- 2H-WSSe, V(Se)⁰, 24-atom cell: PBE+D3(BJ) average displacement of first-nearest-neighbor atoms away from the defect site -0.063 Å, maximum atomic displacement in the host lattice 0.078 Å